{"compound": "Ba2ZrTiO6", "space_group": "Fm-3m, no. 225", "system": "V_Ba^{×}, 40-atom cell, μi = μi(pure element)", "method": "WC", "remark": "doubtful: it includes the strain energy of another functional's geometry", "defect formation enthalpy ΔHf [eV]": 8.82}
{"compound": "Cs2Zn2B2AsP3O16", "space_group": "P1", "method": "DFT-LDA", "mean interatomic distance between arsenic and its 4 nearest neighbouring atoms [Å]": 1.700}